DFT results

* amorphous WO3 with 4.1 OH per nm² (a model of tungsten's native oxide) versus methylated amorphous SiO2 (a model of SiOCH), with 2.8 Si-CH3 and 1.4 OH per nm², initial uptake of bis(ethylcyclopentadienyl)ruthenium after the inhibitor trimethoxy(propyl)silane (100 Pa; a full layer wherever it stays), precursor pressure of 10 Pa: transition-state theory on HSE06-D3(BJ)//r2SCAN+rVV10 (no better than guessing on published processes) (remark: r2SCAN+rVV10 missed its lab check on sticking probabilities; first steps on ideal surfaces, not a film's selectivity; one patch of a glass that a learned potential made; the slab may have a lower form; this approach missed its lab check on selectivity; uptake on SiOCH may be too high; uptake on oxidised W is rough) log10 of the uptake rate ratio, surface-oxidized W versus SiOCH, 250 °C -10.3, log10 of the uptake rate ratio, surface-oxidized W versus SiOCH, 350 °C -9.4